At the SG4 level, In2Ga4PSb5 (P3m1) shows a bulk modulus of 50 GPa.
At the MACE-MPA-0 (machine-learned potential) level, orthorhombic VRb2Cl3F (Immm, #71) (remark: not the ground state) shows a bulk modulus of 25 GPa.